ordered Mg0.5Zn0.5 (Pm-3m, No. 221) | r2SCAN meta-GGA | average volume per atom 17.4 A^3/atom
PbPtO2 (Imma, No. 74) | HSE06 hybrid DFT | calculated bandgap 0.67 eV
PbTaF7 (P21/m, No. 11) | HSE06 hybrid DFT | calculated bandgap 6.81 eV
20-micron film of diamond-structure carbon containing 4 × 10¹⁵ dopants per cm³ | Quantum ESPRESSO (PBE) (remark: an upper limit) | log10(J_tunnel) at VBR -20 A/cm²
CsLaS2 (R-3m, No. 166) | r²SCAN+rVV10 | density 4.31 g/cm3 | decomposition energy ΔEd (compound minus competing phases) -128 meV/atom | crystal binding energy relative to isolated atoms 4.97 eV per atom
Σ3(112) Nb boundary containing B solute | DFT (PBE) | γGB -0.096 J m⁻² | solute segregation energy ΔE_seg -0.496 eV per solute | energy of segregation of the least tightly bound solute -0.496 eV | grain boundary excess length 0.367 angstrom
BiSbCl6 (P3, No. 143) | HSE06+D3 | calculated bandgap 4.52 eV
Na2MgSb4O12 (R-3, No. 148) | r2SCAN meta-GGA | Wulff-averaged surface energy 0.67 J m⁻² | Wulff area fraction of the main facet family 53 % | equilibrium morphology flatness 3.62 | elongation of the Wulff polyhedron 1 | equilibrium crystal shape (ECS) sphericity Ψ 0.72 | formation energy of a 5 nm nanoparticle -1.747 eV per atom
KSbO3 (R-3) | r2SCAN meta-GGA | formation enthalpy -1.78 eV per atom
InAlS3 (C2/m, No. 12), P dopant on a S site (P_S) | r2SCAN meta-GGA | room-temperature linewidth of the acceptor emission band 0.50 eV | total Huang-Rhys (HR) factor of the defect centre 36.7
LiBi3O6 (10-11) surface (R3, No. 146) | r²SCAN+rVV10 | surface energy γ 0.59 J m⁻²
PrPd2Au3 (Imm2) | r2SCAN meta-GGA (remark: 4f moments left out) | net magnetization 0.00 μB/atom
TlSe-type thallium indium disulfide | r²SCAN+rVV10 | formation enthalpy -0.68 eV per atom
Os3Au/Ru(0001) at −1% strain, 150 °C, 100 Pa | RPBE (remark: counted from water less hydrogen) | O adsorbate energy -0.13 eV
Ti contact on Si(110) with 3 monolayers of AlP in between | DFT (PBEsol) | log₁₀(midgap DOS) 13.58 per eV and cm² | work of separation (WoS) 2.06 J m⁻²
LiDySe2 (R-3m, No. 166) | r2SCAN meta-GGA | compression modulus 45 GPa
SiMe3(NHMe), 180 °C | B3LYP-D3(BJ) energies with OrbMol vibrations in transition-state theory | log10 of the selectivity toward oxide 10.0
Zn3Te2Br2 (P-4m2, No. 115) | r²SCAN+rVV10 | net magnetization 0.00 μB/atom
SrHgO2 (R-3m, No. 166) | r²SCAN+rVV10 | net magnetization 0.00 μB/atom
10^20.62 cm⁻³ Ga-doped Ge–15 at.% Si grown at a temperature of 900 °C | Our DFT code (r²SCAN) | log10 of the hole concentration in cm⁻³ 20.62 | log10 of the solubility limit in cm⁻³ 20.91
monovacancy in HfO2 (CN = 4 site, Δμ(O) = −1 eV) | VASP (PBEsol, Makov-Payne) | first-electron relaxation energy 1.11 eV | U parameter of the defect centre 0.350 eV | binding energy (BE) 0.000 eV
SnSe containing 10^19.68 Tl atoms/cm³, grown at 600 °C and anion richness 1 (0 = anion-poor, 1 = anion-rich) | HSE (33% exact exchange) defect energies in mass action | log10 of the hole concentration in cm⁻³ 19.78 | log₁₀ of the charge carried by compensating defects in e per cm³ 16.3
KHgSnF7 (P-31c, No. 163) | r2SCAN meta-GGA | net magnetization 0.00 μB/atom
Lu3HfN4 (Pm-3m, No. 221) | DFT (PBE) | average volume per atom 12.9 A^3/atom